First-principles data

Th solute atom at a CSL interface of Ir(111) and Ti(0001), 1 solute per 1.02 nm², 16:13 surface unit cell match, twist angle 13.9°, Ti strain 2.7% and 2.7%; RPBE (remark: not checked against measurements; an idealized interface, with no sites tried inside the Ti; the interface's composition is only metastable; a lower structure may exist); lowest segregation energy, referenced to a substitutional site in bulk Ir (negative values favour segregation) -0.78 eV
amorphous Ga₂O₃, O atom (bonded to 3 Ga; 2.85 Å from the defect) at an O vacancy (charge +2; the missing O was bonded to 3 Ga; nearest metals Ga at 2.0 Å, Ga at 2.1 Å, Ga at 2.7 Å, Ga at 3.0 Å and Ga at 3.0 Å); HSE06 on r²SCAN geometries (remark: such values missed their lab check; a learned potential made the glass); C_Q (e²qQ/h) of ¹⁷O 4.20 MHz
monoclinic HfO₂(1̄11) fluorinated to 18.3 F atoms/nm², surface Hf atom (bonded to 5 F and 3 O; 2.0 Å below the adsorbate-free surface's top heavy atom) beside intact adsorbed acetylacetone (enol), surface concentration Γ = 0.76 nm⁻²; r²SCAN ΔSCF on r²SCAN+rVV10 geometries (remark: its lab check passed, but had no case like this; the surface is metastable, as it has a lower form; a bond of the surface opens; less sure for a transition metal in a compound); Hf 4f7/2 binding energy shift relative to the substrate peak 0.90 eV; Hf 4f7/2 XPS shift due to initial-state effects, measured from the substrate's own peak 0.57 eV; final-state contribution to the Hf 4f7/2 core-level shift relative to the substrate peak 0.33 eV
amorphous InGaZnO4 (cooled at 270 K/ps), O atom (bonded to 2 In, 1 Ga and 1 Zn; 3.36 Å from the defect) at an O vacancy (charge 0; the missing O was bonded to 2 In and 2 Zn; nearest metals In at 1.4 Å, Zn at 2.0 Å, Zn at 2.0 Å, Zn at 3.3 Å and Ga at 3.3 Å); HSE06 on r²SCAN geometries (remark: such values missed their lab check; a learned potential made the glass; the structure isn't a minimum in HSE06; includes a lasting rearrangement of the glass); C_Q (e²qQ/h) of ¹⁷O 3.04 MHz
the gas-phase dissociative electron attachment e⁻ + Si(NMe2)3(OH) → Si(NMe2)2(OH) + NMe2⁻; ωB97M-V//ωB97X-D3(BJ) (remark: not checked against measurements); thermochemical threshold Eth(0 K) 3.89 eV
non-crystalline In-Ga oxide of metal composition In:Ga = 1:2, Ga atom (bonded to 5 O; 3.79 Å from the defect) at an O vacancy holding two H (charge 0; as two H on metals; the missing O was bonded to 4 Ga; nearest metals Ga at 1.6 Å, Ga at 2.1 Å, Ga at 2.3 Å, Ga at 2.3 Å and Ga at 3.2 Å); DFT (r2SCAN) (remark: not checked against measurements; a learned potential made the glass; with the core hole its sign may differ); initial-state contribution to the Ga 1s binding energy shift from the average over Ga atoms in the defect-free film -0.07 eV; Ga 1s binding energy shift in the initial-state approximation, relative to the same atom without the defect -0.05 eV
substrate-free 1L-TiS₃ with one adsorbed S atom; r²SCAN+rVV10 (remark: depends on the cell's size; not checked against measurements); formation enthalpy of the neutral defect relative to α-S 1.25 eV; formation energy of the neutral defect under Ti-rich conditions 2.74 eV; formation energy of the neutral defect under S-rich conditions 1.25 eV
gas-phase ion-pair formation e⁻ + nBuOH → CH3CH2CH2CHOH⁺ + H⁻ + e⁻, parent molecule: 1-butanol; r²SCAN-D4//ωB97X-D3(BJ) (remark: not checked against measurements); thermochemical threshold Eth(0 K) 9.62 eV
H-covered Si(001)-2×1 with unrebonded SB steps, reaction GeH4(g) + H* → GeH3* + H2(g) (exchange with a surface group; the molecule's Ge atom gives one of its own H atoms to the leaving group, and takes the surface's) at a surface Si atom at a step's edge, 4.73 nm² cell; r²SCAN+rVV10 (remark: not checked against measurements; the saddle covers only part of the step); activation energy from the adsorbed state 2.07 eV; ETS − E(separated reactants) 1.87 eV; reverse reaction barrier relative to the adsorbed product state 2.04 eV; Ea,overall incl. desorption (largest energy increase from any state to a later one) 2.07 eV
Nb4V2Si5 (space group Ibam), axes c < a < b; DFT (r2SCAN); unit-cell parameter a 7.861 Å; unit-cell edge length b 16.396 Å; c lattice constant 4.984 Å
interstitial C at the asymmetric 52.2° grain boundary (3 -4 0)/(2 -11 10) (Σ75) in bcc W, site ranked 122 of 135 from the most stable by a learned potential, 0.66 solute atoms per nm²; r²SCAN + Landauer transport (remark: this method missed its lab check on pure metals' clean boundaries); solute contribution to the specific grain boundary resistance 0.020 fΩ m²; RA product 1.64 fΩ m²; ⟨R⟩ for electrons impinging from the (3 4̄ 0) grain 57.1 %; ⟨R⟩ for electrons impinging from the (2 1̄1 10) grain 57.5 %; ballistic Landauer conductance per unit area 0.3486 ×10¹⁵ S/m²
reaction Ru(chd)(CO)3* → Ru(chd)(CO)2* + CO* on Ru(0001) precovered with 5.0 O per nm², 1.59 nm² cell, chd: 1,3-cyclohexadiene; harmonic transition-state theory on optB88-vdW//rev-vdW-DF2 (remark: the same calculation in rev-vdW-DF2 missed its lab check on clean surfaces' barriers; may be too fast, as any rise to the separated fragments isn't counted); log10 of the forward rate constant in s⁻¹ at 200 °C 12.0; log10 of the forward rate constant in s⁻¹ at 300 °C 12.2; log10 of the forward rate constant in s⁻¹ at 400 °C 12.4; log10 of the reactive sticking probability at 300 °C, assuming no blocking by the layer 0.0
Cu native-oxide surrogate, Cu₂O(100) with 5.6 bridging OH per square nanometer, trimethylaluminium adsorbed, 1.43 nm² supercell; rev-vdW-DF2//r²SCAN+rVV10 (remark: not checked against measurements); energy of molecular adsorption, with negative values meaning bound -1.15 eV
the reaction SiI3* → SiI2* + I* on Ni/Si-terminated NiSi(111); r²SCAN+rVV10//rev-vdW-DF2 (remark: not checked against measurements; the surface itself rearranges; a bond is so stretched that an adsorbate may be little more than its pieces); reaction energy with each species adsorbed separately -1.11 eV
non-crystalline Si₃N₄ functionalized with NH₂ at 4.3 groups/nm² and NH at 4.3 groups/nm², C atom (in CO2; bonded to 2 O, and to N of the surface) of reacted CO2 (turned into CH2NO2 (with NH2 from the slab, on Si)), surface concentration Γ = 0.86 nm⁻²; r²SCAN on r²SCAN+rVV10 geometries (remark: one small patch, and a learned potential made the glass; the surface is metastable, as it has a lower form; other products may be lower; less sure, as electrons probably drifted into a level that the hole pulls down); final-state Bader charge of C, including the core-hole charge 0.80 e; increase in the adsorbate's Bader electron population with the core hole (an overestimate of the charge transfer) 0.98
single magnesium adatom on a suspended hexagonal SiO₂ bilayer without defects; RPBE on r²SCAN+rVV10 geometries (remark: the same calculation in r2SCAN+rVV10 missed its lab check); binding energy at the global-minimum site with respect to the free atom, positive if bound -0.05 eV; saddle-point energy for permeation relative to the free atom 1.84 eV
gaseous SeH(SMe)⁻, doublet, anion of: hydrido(methanethiolato)selenium; ωB97X-D3(BJ); E_ZPE 1.213 eV; smallest harmonic wavenumber 97 cm^-1; maximum harmonic wavenumber ν̃_max 3111 cm^-1
amorphous SiO₂ with a surface Si-CH₃ density of 4.1 nm⁻², C atom (in a molecule with no bond to the surface; bonded to 2 C and 2 Co) of intact adsorbed dicobalt hexacarbonyl tert-butylacetylene, surface concentration Γ = 0.69 nm⁻²; r²SCAN ΔSCF on r²SCAN+rVV10 geometries (remark: not checked against measurements; one small patch, and a learned potential made the glass); core-level C 1s binding-energy shift (relative to C bonded to 2 C and 2 Co in gaseous CCTBA) -0.95 eV; initial-state part of the C 1s shift (relative to C bonded to 2 C and 2 Co in gaseous CCTBA) -0.41 eV; final-state (screening) part of the C 1s shift (relative to C bonded to 2 C and 2 Co in gaseous CCTBA) -0.54 eV
non-crystalline Ga-Zn oxide of metal composition Ga:Zn = 5:1, O atom (bonded to 2 Ga and 1 Zn at 1.84 to 1.96 Å), quenched, defect-free, sample ID 2; DFT (r2SCAN) (remark: such values missed their lab check; a learned potential made the glass); C_Q (e²qQ/h) of ¹⁷O 5.00 MHz; EFG asymmetry parameter η 0.67
gas-phase dissociation Al(O)Me → AlO + CH3; CCSD(T)//ωB97X-D3(BJ) (remark: not checked against measurements); energy required to break the bond at T = 0 K 3.12 eV
gas-phase reaction MgCl(OMe) → MgCl + OMe; a collision-limit estimate on CCSD(T)//PBE0-D3(BJ) (remark: not checked against measurements); upper bound on log10(k∞/s⁻¹) at 200 °C -26.0; upper bound on log10(k∞/s⁻¹) at 300 °C -18.3; upper bound on log10(k∞/s⁻¹) at 400 °C -12.9
layered hexagonal (held flat) GaN with Sc on 8.33% of the cation sites, clamped to the wurtzite phase's (0001) plane at -2% biaxial strain, one quasi-random Ga44Sc4N48 cell; DFT (PBEsol) (remark: the same calculation in HSE06 missed its lab check); computed band gap Eg (counting any defect levels) 1.95 eV
gas-phase dissociative electron attachment e⁻ + SiH(NMe2)2 → SiH(NMe2) + NMe2⁻; PBE0-D3(BJ)//ωB97X-D3(BJ) (remark: not checked against measurements); thermochemical threshold Eth(0 K) 1.85 eV
atomic Cu on a single SnS₂ sheet (1T polytype, isolated adatom), unreacted adsorbed state; r²SCAN+rVV10 (remark: this method missed its lab check); adatom adsorption energy vs. free atom, sign chosen so that positive means bound 3.17 eV
LuNiGa₄ intermetallic (space group No. 63), DFT-r2SCAN optimised structure, a0 < c0 < b0; r²SCAN + Boltzmann transport with a constant mean free path (remark: this method missed its lab check; so anisotropic that a polycrystal's value can lie far from the mean); apparent Hall density at T = 295 K based on the magnitude of the average RH 2.64 ×10²² cm⁻³; Hall mobility at 295 K divided by the mean free path in nm 1.50 cm²/(V s)
HCHO_ads → HCO_ads + H_ads on silicon-terminated NiSi₂(111); r²SCAN+rVV10//rev-vdW-DF2 (remark: the same calculation in rev-vdW-DF2 missed its lab check); activation barrier relative to the adsorbed reactant 1.35 eV; ETS relative to the gas-phase reactant -0.26 eV
the reaction Rh(acac)(CO)* → Rh(acac)* + CO* on Rh(211), acac: acetylacetonate; optB88-vdW//rev-vdW-DF2 (remark: the same calculation in rev-vdW-DF2 missed its lab check); activation barrier relative to the adsorbed reactant 0.38 eV
cobalt impurity at a Σ13 (510)/[001] symmetric tilt grain boundary in face-centered cubic copper, substitutional at Cu site, 3.07 solute atoms/nm²; DFT (LDA); magnetic moment of the Co impurity 1.56 μ_B
gas-phase reaction Si(OCH3)3(CH2CH2CH3) + SiF(OH)(OSiH3)2 → Si(OCH3)2(CH2CH2CH3)(OSiF(OSiH3)2) + CH3OH, second reactant: a molecular model of a silanol beside a fluoride; surface modeled: silica; PW6B95-D3(BJ)//ωB97X-D3(BJ) (remark: not checked against measurements); enthalpy of activation at 298 K (singlet pathway, from separated reactants) 45.1 kJ/mol
gaseous HfCpBr2, name: dibromo(cyclopentadienyl)hafnium; B2GP-PLYP-D3(BJ)//ωB97X-D3(BJ) (remark: not checked against measurements; a ground state's spin is unsure); adiabatic electron affinity 0.86 eV; vertical photodetachment energy of the anion 1.02 eV
in-layer tungsten interstitial in freestanding single-layer 2H-WSe₂ biaxially stretched by 2%; r²SCAN+rVV10 (remark: the same atoms are lower as another defect; not checked against measurements); formation energy for charge state q = 0, with μ_W from body-centered cubic W 4.40 eV; formation energy of the neutral defect under W-rich conditions 4.40 eV; formation energy of the neutral defect under Se-rich conditions 5.98 eV
Al₃Ni intermetallic (space group No. 62), at stoichiometry; PBEsol + transition-state theory with r²SCAN vibrations (remark: the same calculation in r2SCAN missed its lab check on diffusion in compounds; leaves out a mechanism that could be faster; a lower path may exist); activation energy for net-transport (not tracer) diffusion of Al along the a axis at 300 °C 2.14 eV; log10 of the mass-transport (non-tracer) diffusion coefficient of Al along the a axis in cm²/s at 100 °C -30.1; log10 of the mass-transport (non-tracer) diffusion coefficient of Al along the a axis in cm²/s at 300 °C -20.1; log10 of the mass-transport (non-tracer) diffusion coefficient of Al along the a axis in cm²/s at 400 °C -17.3